First-principles data

With HISS, we obtain for a neutral Mn vacancy in a sheet of RhMn3Te8 (36-atom cell) a net spin moment of the cell of 22.25 μB and a largest spin moment on one atom of 3.936 μB.

With r²SCAN+D3(BJ)-ATM, we obtain for substitutional Cd on the Al site in lutetium orthoaluminate (LuAlO$_3$) (space group Imma) (1/8 substitution) a net spin moment of the cell of 1 μB and a largest spin moment on one atom of 0.144 μB.

Calculations on substitutional Ca on the Te site in beta-tellurium(VI) oxide (1/8 substitution) with r2SCAN meta-GGA yield a net spin moment of the cell of 4 μB and a largest spin moment on one atom of 0.452 μB.

With BLYP, we obtain for Si substituting for In (site 1 of 2) in CuZn3InS5 (space group P1) (1 in 4) (remark: doubtful: the moment doesn't fit the electron count, so bands are partly filled on this k-mesh) a net spin moment of the cell of 0.750 μB and a largest spin moment on one atom of 0.263 μB.